Computed values

TASK on r²SCAN geometries gives crystalline BP (F-43m) containing 3.12 C_P impurities per hundred P sites (1.3×10²¹ cm⁻³) (periodic dopants in charge state q = 0, undoped lattice parameters from r2SCAN, w/o SOC) (remark: the same calculation in HSE06 missed its lab check) a free-hole optical mass m_opt of 0.376 mₑ and an unscreened plasma frequency of 2.21 eV.